Formula	Space group	System	Method	Remark	Substitution energy E_sub [eV]
TaMo3Se7Te	P1, no. 1	antimony replacing selenium (site 1 of 7), 1 in 14	optB88-vdW	doubtful: it includes the strain energy of another functional's geometry	1.94
K3ReH6	Fm-3m, no. 225	rubidium replacing potassium (6-fold site), 1 in 12	DFT-PBEsol	-	0.24